DFT results

monoclinic InAl2GaO6 (indium aluminum gallium oxide) (space group Cm)
functional: PBE+D3(BJ)
remark: doubtful: it includes the strain energy of another functional's geometry
InGa3O6–InAl3O6 mixing energy (Cm endmembers as reference): 3.067 meV per atom